crystal; symmetry; method; ΔHf [eV atom⁻¹]
CsNaMnCl₆; #149; r2SCAN+U+rVV10; -1.52
Pb₂PaBr₈; #12; r2SCAN+rVV10; -1.26